DFT results

CaZn2AlSi(100) surface (Imm2, No. 44), 12.0 Å film | r²SCAN+D3(BJ) (remark: doubtful: it includes the strain energy of another functional's geometry) | surface energy 1.28 J/m²
ordered MgSe0.5Te0.5(11-20) surface (R-3m, No. 166), 10.0 Å film | PBEsol | surface energy 0.68 J/m²
Sc2In3GaN6(100) surface (C2/m, No. 12), 9.6 Å film | PET-OMAD-S (machine-learned potential) | surface energy 1.84 J/m²
MoNi2(10-11) surface (P6/mmm, No. 191), 10.2 Å film | r²SCAN+rVV10 | surface energy 3.16 J/m²